DFT results

* Ir₂YLa₃ in C2/m, Ir 4f core level, reference: iridium, in space group 225: r²SCAN EB referred to the Fermi level 59.91 eV, core-electron binding energy shift (ΔCEBE) -0.89 eV, initial-state shift -1.29 eV, final-state contribution to the core-level shift 0.39 eV
* Ti2Ge3Si in C2221, Si 2p3/2 core level: HSE06 EB referred to the Fermi level 99.10 eV
* hexagonal yttrium disilicide, Si 2p core level, reference: silicon, in space group 227: r²SCAN EB referred to the Fermi level 98.96 eV, core-electron binding energy shift (ΔCEBE) 0.17 eV, initial-state shift 0.81 eV, final-state contribution to the core-level shift -0.63 eV
* NiTaGe in Pnma, Ni 2p core level, reference: NiAl, in space group 221: r²SCAN EB referred to the Fermi level 852.79 eV, core-electron binding energy shift (ΔCEBE) -0.01 eV, initial-state shift 0.11 eV, final-state contribution to the core-level shift -0.12 eV